Compound & Case & Theory & Remark & ¹⁷O QCC (C_Q) [MHz] \\
\hline
amorphous InGaZnO4 of low density (5.24 g/cm³) & O atom (bonded to 3 In and 1 Zn; 3.95 Å from the defect) at interstitial H (charge -1; as H on metal; nearest metals Ga at 1.6 Å, Ga at 2.5 Å, In at 2.7 Å, Ga at 3.2 Å and Ga at 3.8 Å) & HSE06 on r2SCAN geometries & such values missed their lab check; a learned potential made the glass; usually not the lowest form at this charge & -2.82 \\